amorphous indium gallium zinc oxide with an atomic ratio of In:Ga:Zn = 3:1:1, Ga atom (bonded to 5 O; to 4 O without the defect; 3.27 Å from the defect) at an O vacancy with one H 3.9 Å away (charge -1; as H on metal; the missing O was bonded to 2 In and 1 Zn; the metals nearest to the vacant site are Ga at 1.1 Å, Zn at 1.8 Å, Zn at 2.0 Å, In at 3.3 Å and Zn at 3.4 Å)
functional: LAK on r2SCAN geometries
remark: such values missed their lab check; a learned potential made the glass; it may ionize in a larger cell; metals trap two of the electrons, and in HSE06 such forms are almost never as stable as charge +1
quadrupole interaction constant C_Q of the ⁷¹Ga nucleus: 25.1 MHz

glassy Ga2O3, Ga atom (bonded to 5 O; 3.84 Å from the defect) at interstitial H (charge -1; as H on metal; nearest metals Ga at 1.5 Å, Ga at 2.6 Å, Ga at 2.6 Å, Ga at 2.7 Å and Ga at 3.4 Å)
functional: r2SCAN
remark: such values missed their lab check; a learned potential made the glass; usually not the lowest form at this charge
quadrupole interaction constant C_Q of the ⁷¹Ga nucleus: 23.2 MHz
asymmetry parameter of the nuclear quadrupole interaction: 0.79

amorphous Ga-Zn oxide (Ga:Zn = 5:1), Ga atom (bonded to 4 O at 1.82 to 1.89 Å), defect-free, quenched sample 8
functional: LAK on r2SCAN geometries
remark: such values missed their lab check; a learned potential made the glass
quadrupole interaction constant C_Q of the ⁷¹Ga nucleus: 14.0 MHz

amorphous InGaO_x (In/Ga = 1/2), Ga atom (bonded to 4 O at 1.84 to 1.99 Å), defect-free, quenched sample 7
functional: LAK on r2SCAN geometries
remark: such values missed their lab check; a learned potential made the glass
quadrupole interaction constant C_Q of the ⁷¹Ga nucleus: 25.8 MHz

amorphous InGaO_x (In/Ga = 1/5), Ga atom (bonded to 4 O at 1.85 to 1.89 Å), defect-free, quenched sample 6
functional: LAK on r2SCAN geometries
remark: such values missed their lab check; a learned potential made the glass
quadrupole interaction constant C_Q of the ⁷¹Ga nucleus: 24.1 MHz

amorphous Ga-Zn oxide (Ga:Zn = 2:1), Ga atom (bonded to 4 O; to 5 O without the defect; 2.36 Å from the defect) at an O vacancy (charge +2; the missing O was bonded to 3 Ga and 1 Zn; nearest metals Ga at 2.4 Å, Ga at 2.4 Å, Ga at 2.5 Å, Zn at 2.7 Å and Zn at 3.0 Å)
functional: r2SCAN
remark: such values missed their lab check; a learned potential made the glass; includes a lasting rearrangement of the glass
quadrupole interaction constant C_Q of the ⁷¹Ga nucleus: -17.2 MHz
asymmetry parameter of the nuclear quadrupole interaction: 0.81

amorphous In-Ga-Zn oxide (In:Ga:Zn = 1:4:1), Ga atom (bonded to 4 O; 3.06 Å from the defect) at an O vacancy (charge +2; the missing O was bonded to 2 In and 1 Ga; nearest metals In at 2.3 Å, Ga at 2.7 Å, In at 2.8 Å, Ga at 3.1 Å and Ga at 3.3 Å)
functional: LAK on r2SCAN geometries
remark: such values missed their lab check; a learned potential made the glass
quadrupole interaction constant C_Q of the ⁷¹Ga nucleus: 15.8 MHz

amorphous InGaO_x (In/Ga = 1/1), Ga atom (bonded to 5 O; 3.17 Å from the defect) at an O vacancy (charge +2; the missing O was bonded to 1 In and 2 Ga; nearest metals Ga at 1.7 Å, Ga at 1.8 Å, In at 2.1 Å, Ga at 2.9 Å and Ga at 3.2 Å)
functional: HSE06 on r2SCAN geometries
remark: such values missed their lab check; a learned potential made the glass; includes a lasting rearrangement of the glass; the sign means little, as η is near 1
quadrupole interaction constant C_Q of the ⁷¹Ga nucleus: -12.8 MHz

amorphous InGaO_x (In/Ga = 2/1), Ga atom (bonded to 4 O at 1.80 to 1.92 Å), defect-free, quenched sample 7
functional: LAK on r2SCAN geometries
remark: such values missed their lab check; a learned potential made the glass
quadrupole interaction constant C_Q of the ⁷¹Ga nucleus: -14.2 MHz

amorphous InGaZnO4, Ga atom (bonded to 4 O; 3.99 Å from the defect) at interstitial H (charge -1; as H on metal; nearest metals In at 1.8 Å, In at 2.2 Å, Zn at 2.4 Å, Ga at 3.1 Å and Ga at 3.3 Å)
functional: r2SCAN
remark: such values missed their lab check; a learned potential made the glass; usually not the lowest form at this charge; includes a lasting rearrangement of the glass
quadrupole interaction constant C_Q of the ⁷¹Ga nucleus: -17.7 MHz
asymmetry parameter of the nuclear quadrupole interaction: 0.77

amorphous Ga-Zn oxide (Ga:Zn = 1:1), Ga atom (bonded to 4 O; 3.79 Å from the defect) at an O vacancy holding one H (charge -1; as H on metal; the missing O was bonded to 2 Ga and 1 Zn; nearest metals Zn at 1.7 Å, Ga at 1.9 Å, Zn at 2.5 Å, Zn at 3.0 Å and Ga at 3.1 Å)
functional: HSE06 on r2SCAN geometries
remark: such values missed their lab check; a learned potential made the glass; metals trap two of the electrons; includes a lasting rearrangement of the glass; the sign means little, as η is near 1
quadrupole interaction constant C_Q of the ⁷¹Ga nucleus: -19.0 MHz

amorphous indium gallium zinc oxide with an atomic ratio of In:Ga:Zn = 1:3:2, Ga atom (bonded to 4 O; 3.66 Å from the defect) at an O vacancy holding one H (charge +1; as H on metal; the missing O was bonded to 1 Ga and 3 Zn; nearest metals Zn at 1.9 Å, Zn at 1.9 Å, Ga at 2.4 Å, Zn at 3.0 Å and Ga at 3.4 Å)
functional: r2SCAN
remark: such values missed their lab check; a learned potential made the glass
quadrupole interaction constant C_Q of the ⁷¹Ga nucleus: -19.7 MHz
asymmetry parameter of the nuclear quadrupole interaction: 0.83